formula & symmetry & system & functional & remark & surface energy [J m-2] \\
\hline
orthorhombic As5B4Ga & Imm2, orthorhombic & (100) face, film 5.2 angstroms in thickness & r2SCAN & - & 1.20 \\
cubic NiSbTe & P2_13, cubic & (110) face, film 8.9 angstroms in thickness & MACE-MPA-0 (machine-learned potential) & - & 0.58 \\
tetragonal Ta-Pd compound TaPd & P4/nmm, tetragonal & (100) face, film 4.9 angstroms in thickness & CHGNet 0.3.0 (machine-learned potential) & - & 1.81 \\
B1 strontium sulfide & - & (110) face, film 10.6 angstroms in thickness & MS2 & doubtful: it includes the strain energy of another functional's geometry & 0.92 \\